DFT results

Q: What does LAK on r2SCAN geometries give for an O atom (bonded to 1 In, 1 Ga and 2 Zn; 3.20 Å from the defect) at an O vacancy (charge +2; the missing O was bonded to 3 In and 1 Ga; nearest metals In at 2.4 Å, In at 2.6 Å, Ga at 2.7 Å, In at 3.0 Å and Zn at 3.6 Å) in low-density amorphous structure of InGaZnO4 at 4.75 grams per cubic centimetre (remark: such values missed their lab check; a learned potential made the glass; the structure isn't a minimum in HSE06; includes a lasting rearrangement of the glass)?
A: The ¹⁷O quadrupole coupling constant (C_Q) is 2.19 MHz.